Simulation summary

* MnN$_2$Se$_2$ (C2/m), spins up-up-down: rMS-RPBEl net magnetization 0.2 μB per atom
* Ti2Co7 (Fmmm): r²SCAN+rVV10 (remark: doubtful) net magnetization 1.1 μB per atom
* Tl2RhF6 (Fm-3m), -3% uniaxial strain along [110]: HSE net magnetization 0.1 μB per atom
* Fe3Al (Fm-3m), -2.4% uniaxial strain along [111]: HISS (remark: doubtful: the cells may be in different spin or electronic states, so their differences needn't come from the stated change) net magnetization 2.1 μB per atom; vs measured: unstrained Fe3Al (Fm-3m): saturation moment per atom 1.3 μB
* HfTaV2O6 (R3), at 20 GPa: HSE net magnetization 0.1 μB per atom
* CaCoSb2 (P4/nmm), at 6 GPa: DFT-LDA net magnetization 0.1 μB per atom
* Pt$_4$NiCu$_5$ (P4/mmm), +2% biaxial strain in the (001) plane, other dimensions held: r²SCAN net magnetization 0.1 μB per atom
* CsGdS$_2$ (R$\bar{3}$m): r²SCAN net magnetization 1.8 μB per atom
* VMnGaC (P$\bar{6}$m2): r²SCAN net magnetization 0.7 μB per atom
* SrBiFeNbO$_6$ (R3): mBEEF net magnetization 0.4 μB per atom
* CuGeF4 (C2/c), at 6 GPa: r²SCAN net magnetization 0.2 μB per atom
* Mn$_3$N$_2$ (I4/mmm), +1% biaxial strain in the (001) plane: OFR2 (remark: not the ground state) net magnetization 1.4 μB per atom